| Compound | Case | Method | Remark | ⁶⁷Zn C_Q [MHz] | ηQ |
|---|---|---|---|---|---|
| amorphous InGaZnO4 | Zn atom (bonded to 3 O and 1 H; to 4 O without the defect; 1.71 Å from the defect) at an O vacancy holding one H (charge +1; as H on metal; the missing O was bonded to 1 Ga and 3 Zn; nearest metals Zn at 1.8 Å, Zn at 1.9 Å, Zn at 2.6 Å, Ga at 3.0 Å and In at 3.4 Å) | r2SCAN | such values missed their lab check; a learned potential made the glass; the sign means little, as η is near 1 | 14.6 | 0.99 |